[GGA-PBEsol] monoclinic CrAu5 (space group #12): lattice parameter along the a axis = 4.984 Å, length of lattice vector b = 8.535 Å, unit-cell edge length c = 4.962 Å, density ρ = 17.30 g/cm3, ⟨dNN⟩ = 2.821 Å, conventional unit cell angle β = 109.4 °
[r²SCAN] In4AlAsSb4 (space group R3m): lattice parameter along the a axis = 4.524 Å, unit-cell edge length c = 55.27 Å, density ρ = 5.330 g/cm3, ⟨dNN⟩ = 2.719 Å, shortest As–neighbor distance in the first coordination shell = 2.459 Å, d_max from As to its first coordination shell = 2.729 Å
[r²SCAN] Pd5Ag4 (space group I4/m): lattice parameter along the a axis = 10.01 Å, unit-cell edge length c = 2.878 Å, density ρ = 11.10 g/cm3, ⟨dNN⟩ = 2.749 Å
[HSE] tetragonal LiGaCl4 (space group #82), at 2 GPa: lattice parameter along the a axis = 5.257 Å, density ρ = 2.564 g/cm3